DFT results

Crystal & Symmetry & Functional & Density [g/cm³] & Energy above competing phases [meV/atom] \\
\hline
monoclinic Al1 Co1 Cs2 O4 & C2 & r2SCAN+U & 4.96 & 26 \\